Computed values

Calculations on the point defect Pt(Ir) in MgMoIr2 (space group P4/mmm, no. 123) (site fraction 1/16) with HSE06 hybrid DFT yield a substitution energy of -0.6 eV.

With r²SCAN+SOC, we obtain for the neutral point defect Xe(i) in La8Si5As (space group I-4, no. 82) (28-atom simulation cell, with respect to the elemental phases) (remark: doubtful: it includes the strain energy of another functional's geometry) a formation energy of 4.1 eV.

With r2SCAN meta-GGA, we obtain for a neutral Pb vacancy (next to 1 As and 5 I) in Pb4AsI5 (space group P-1) (30-atom cell) (remark: doubtful: the moment doesn't fit the electron count, so bands are partly filled on this k-mesh) a calculated widest gap near the Fermi level of 1.042 eV and a calculated gap between filled and empty levels of 0.000 eV.

Calculations on the (11-20) surface of LaIrZn (space group P-6m2) (10.8 Å film) with r2SCAN meta-GGA yield a work function of 3.3 eV.